We ran PBEsol on HSE06 geometries on the Ni-Zn pair (Ni_{i}–Zn_{Si}) in diamond cubic Si (space group Fd-3m, #227) (charge 0, spin 1, about C3v symmetry, nucleus: Si with 4 Si at 2.36 to 2.37 Å, 2.97 Å from the atom with the most spin, mean of 3 alike) (remark: the ground state is unsure; the isotropic part lacks core polarization) and found that its ²⁹Si isotropic hf coupling (A_xx + A_yy + A_zz)/3 is -6.38 MHz and its silicon-29 dipolar hyperfine coupling constant (A∥ − A_iso)/2 is -0.32 MHz.
We ran r²SCAN on B2Ti (space group P6/mmm, #191) (AlB2-type crystal, [0001] tensile test, cell otherwise free to relax) and found that its lowest normal-mode frequency of a small supercell at tensile strain ε = 17.5% (centre-of-mass translations omitted, negative for an unstable mode) is 5.32 THz and its lowest normal-mode frequency of a small supercell at tensile strain ε = 25% (centre-of-mass translations omitted, negative for an unstable mode) is 1.35 THz.